Calculated properties

[GGA-PBEsol] MnRh2Al3 (P4/mmm), +3% biaxial strain in the (110) plane: theoretical band gap = 0.0 eV
[optPBE-vdW] SnGe2 (No. 141): ΔE_f = 0.0 eV/atom
[GGA-PBEsol] Al2GaInO6 (No. 160): elastic stiffness constant C33 = 335.5 GPa, elastic stiffness constant C44 = 101.3 GPa, Poisson's ratio (Voigt–Reuss–Hill average) = 0.322, polycrystalline longitudinal sound velocity = 7.621 km s⁻¹, S-wave velocity of the polycrystalline material = 3.908 km s⁻¹, θ_D from the mean sound velocity = 598.0 K
[r²SCAN] ZrHfBa2O6 (No. 225), -3% biaxial strain parallel to (001) (remark: without LO-TO splitting): ω_max(Γ) = 893 cm-1
[GGA-PBEsol] TaCu3Se3Te (No. 160): mean long-wavelength refractive index = 2.855
[MACE-MPA-0 (machine-learned potential)] CrV4 (No. 166), [11-20], [0001] shear strain component = +1.5%: wavenumber of the lowest-lying optical phonon at the Brillouin zone centre (negative if imaginary) = 212.8 cm-1
[GGA-PBEsol] NiLaGe (No. 187): θ_D from the mean sound velocity = 213.7 K
[SevenNet-l3i5+D3(BJ) (machine-learned potential)] TlLi2PO4 (No. 121): bulk modulus K = 61 GPa
[r²SCAN] B2 AlTi: density = 3.895 g cm⁻³, average nearest-neighbor distance = 2.747 Å, lattice parameter a = 3.172 Å, average distance from the Al site to its 8 nearest neighbors = 2.747 Å [observed: AlTi (P4/mmm): density 3.91 g/cm³]
[r²SCAN] Be4Si3CN8 (No. 5), -1.2% uniaxial strain parallel to [001]: cell volume per atom = 8 Å3/atom
[GFN1-xTB (tight binding)] GeSi8C (No. 160), pressure: 16 GPa: D(E) averaged from about 0.2 eV below to about 0.2 eV above E_F = 0.100 states/eV per atom
[PET-MAD-S 1.6 (machine-learned potential)] SrCaMg4Si2Sn2 (No. 38): cell volume per atom = 24 Å3/atom
[PET-MAD-S 1.6 (machine-learned potential)] TaPt5 (Cmmm), at 8 GPa: wavenumber of the lowest-lying optical phonon at the Brillouin zone centre (negative if imaginary) = 95.99 cm-1
[PET-OMat-S (machine-learned potential)] PbV2 (No. 139): bulk modulus K = 112 GPa
[r²SCAN] Zn3CuTe4 (No. 215), -1% biaxial strain parallel to (110): wavenumber of the lowest-lying optical phonon at the Brillouin zone centre (negative if imaginary) = 58.06 cm-1
[optPBE-vdW] BaSBr (No. 71): cell volume per atom = 36 Å3/atom